Calculated properties

crystal & space group & method & μ_p (full-matrix-element calculation) [cm2/V·s] \\
\hline
Be5Te4S & P21 & full matrix elements in PBEsol, on HSE06's bands & 470 \\